Simulation summary

formula & case & method & remark & mean bond length of O bound to 2 cations (at the polarization's positive face) [Å] & mean Bader charge of O bound to 2 cations (at the polarization's positive face) [e] & mean bond length of O bound to 3 cations (at the polarization's positive face) [Å] & mean Bader charge of O bound to 3 cations (at the polarization's positive face) [e] & mean bond length of OH bound to 2 cations (at the polarization's positive face) [Å] & mean Bader charge of OH bound to 2 cations (at the polarization's positive face) [e] \\
\hline
free-standing (101) slab of polar orthorhombic (Pca21) HfO$_{2}$ with 8 cation layers & bulk polarization along c, 1×2 supercell, OH⁻ on the positive termination and H⁺ on the negative one, each at a coverage of 3 per 73 Å² cell & r2SCAN+rVV10 & not checked against measurements & 2.05 & -1.31 & 2.16 & -1.31 & 2.23 & -0.70 \\